First-principles data

1. interstitial H in amorphous InGaZnO4 (cooled at 270 K/ps), 168-atom sample no. 7: DD-PBE0 + transition-state theory with r2SCAN prefactors (remark: a learned potential made the glass; the activation energy is too high, to judge by measurements) activation energy of the defect's diffusivity (charge +1, 100 to 400 °C) 1.32 eV, log10 of the diffusivity's Arrhenius prefactor in cm²/s (charge +1, 100 to 400 °C) -0.6